Computed values

Crystal  Space group  Case  Method  Remark  Result
tetragonal Al₅Cu₃NiPt  P4mm, no. 99  -  MACE-MPA-0 (machine-learned potential)  -  min. optical phonon freq. at Γ (imag. as negative) 57.23 cm-1
Fe3Co3Cu4  P3m1  -  MACE-MPA-0 (machine-learned potential)  -  min. optical phonon freq. at Γ (imag. as negative) 29.78 cm-1
PbMgSe2  Pmc21  -  MACE-MPA-0 (machine-learned potential)  -  min. optical phonon freq. at Γ (imag. as negative) 20.97 cm-1
Zr7Te  Fm-3m  -  MACE-MPA-0 (machine-learned potential)  -  min. optical phonon freq. at Γ (imag. as negative) 46.76 cm-1
trigonal Bi₄InSe₇  P3̄m1, no. 164  -  rVV10  -  min. optical phonon freq. at Γ (imag. as negative) 18.09 cm-1
tetragonal ordered Ta₀.₁₂₅Nb₀.₈₇₅  I4/mmm, no. 139  -  PET-MAD-S 1.6 (machine-learned potential)  -  min. optical phonon freq. at Γ (imag. as negative) 85.81 cm-1
orthorhombic B₄GaMn₂W  Pmmm, no. 47  -  PET-OMat-S (machine-learned potential)  -  min. optical phonon freq. at Γ (imag. as negative) 93.53 cm-1
hexagonal C₂CdGaZr₄  P6̄m2, no. 187  -  SevenNet-l3i5 (machine-learned potential)  -  min. optical phonon freq. at Γ (imag. as negative) 54.04 cm-1
tetragonal Mn₂ScZn₄  I4/mmm, no. 139  -  PBEsol  not the ground state  min. optical phonon freq. at Γ (imag. as negative) 118.9 cm-1
C2H5N7O4  P21/c  at 0.5 GPa  CHGNet 0.3.0+D3(BJ) (machine-learned potential)  doubtful: it relaxed to a cell whose proportions differ from the given one's by over 8%  min. optical phonon freq. at Γ (imag. as negative) 39.31 cm-1
C4H10O  P1  at 6 GPa  r2SCAN+D3(BJ)  -  min. optical phonon freq. at Γ (imag. as negative) 103.7 cm-1
cubic Laves phase Au₂Pb  -  -  PBEsol  -  min. optical phonon freq. at Γ (imag. as negative) -27.23 cm-1
WMnAs  P4/nmm  -  PBEsol  not the ground state  min. optical phonon freq. at Γ (imag. as negative) 92.92 cm-1
tetragonal Fe₄GeHf₅  P4/mmm, no. 123  -  LDA  -  min. optical phonon freq. at Γ (imag. as negative) 20.49 cm-1
monoclinic Ga₄Y  P2₁/m, no. 11  -  PET-OMat-S (machine-learned potential)  -  min. optical phonon freq. at Γ (imag. as negative) -28.49 cm-1
trigonal Bi₂CsHg₄Li  P3m1, no. 156  -  MACE-MPA-0 (machine-learned potential)  -  min. optical phonon freq. at Γ (imag. as negative) 13.69 cm-1
icosahedral boron arsenide (AsB₆)  -  -  PBEsol  -  min. optical phonon freq. at Γ (imag. as negative) 223.0 cm-1; ε∞ (isotropic average) 7.751; directionally averaged long-wavelength refractive index 2.784; refractive index difference ne − no 0.041
Pb4SnS3Se2  I4/mmm  -  N12  -  min. optical phonon freq. at Γ (imag. as negative) -99.95 cm-1
tetragonal AsCs₂PSr₂  P4mm, no. 99  -  PBEsol  -  min. optical phonon freq. at Γ (imag. as negative) 32.22 cm-1
hexagonal GaMg₃N₃  P6₃/mmc, no. 194  -  PBEsol  -  min. optical phonon freq. at Γ (imag. as negative) 35.64 cm-1
tetragonal CuPd₂Ta  I4/mmm, no. 139  -  PBEsol  -  min. optical phonon freq. at Γ (imag. as negative) 142.8 cm-1
Na2NbVS4  P-6m2  -  SevenNet-l3i5 (machine-learned potential)  -  min. optical phonon freq. at Γ (imag. as negative) 41.91 cm-1
rhombohedral Ag₂Cl₆Ir  R3̄, no. 148  -  LDA  -  min. optical phonon freq. at Γ (imag. as negative) 35.32 cm-1
CuPb4S2Te3  I4mm  -  PET-OMat-S (machine-learned potential)  -  min. optical phonon freq. at Γ (imag. as negative) -67.26 cm-1
orthorhombic Al₃CuIr₄  Pmmm, no. 47  -  SevenNet-0 (machine-learned potential)  -  min. optical phonon freq. at Γ (imag. as negative) 52.14 cm-1
TaIr2  Fd-3m  -  PBEsol  -  min. optical phonon freq. at Γ (imag. as negative) -110.2 cm-1
tetragonal Co₂CuNi  P4mm, no. 99  -  LDA  -  min. optical phonon freq. at Γ (imag. as negative) 157.9 cm-1
C15 HfMo₂  -  -  HSE06  -  min. optical phonon freq. at Γ (imag. as negative) 146.2 cm-1
trigonal LaO₃Y  P3m1, no. 156  -  MACE-MPA-0 (machine-learned potential)  -  min. optical phonon freq. at Γ (imag. as negative) 106.8 cm-1
rhombohedral Co₂Fe₅Ni  R3m, no. 160  -  MEAM (force field)  -  min. optical phonon freq. at Γ (imag. as negative) 120.7 cm-1
Cu2SnS2Se  Cmc21  -  r2SCAN  -  min. optical phonon freq. at Γ (imag. as negative) 51.85 cm-1
orthorhombic FeV₅  Cmmm, no. 65  -  PBEsol  -  min. optical phonon freq. at Γ (imag. as negative) 154.9 cm-1